First-principles data

amorphous InGaZnO4, Zn atom (bonded to 3 O; to 4 O without the defect; 1.90 Å from the defect) at an O vacancy (charge 0; the missing O was bonded to 1 In, 1 Ga and 1 Zn; nearest metals In at 1.8 Å, Zn at 1.9 Å, Ga at 2.3 Å, In at 2.9 Å and In at 3.5 Å) by r2SCAN (remark: such values missed their lab check; a learned potential made the glass) => ⁶⁷Zn C_Q 26.3 MHz, electric-field-gradient (EFG) asymmetry η 0.46